Compound; System; Theory; Remark; Fermi level, counted upwards from the conduction band minimum, at which the ion takes two electrons and parts into a neutral O vacancy and a distant ion (charge +1) [eV]
one Cl atom replacing one O atom in a-InGaZnO4; O site with Ga, Zn, Ga neighbours at 1.93, 1.95, 1.97 Å in the undoped host; HSE06 (relaxed in HSE06); "a learned potential made the glass; not checked against measurements; one site in one model"; 0.72
one F atom replacing one O atom in a-Ga2O3; at the oxygen site whose three bonds to gallium measured 1.82, 1.91 and 1.95 Å before defect formation; HSE06 (relaxed in HSE06); "a learned potential made the glass; not checked against measurements; one site in one model"; 0.18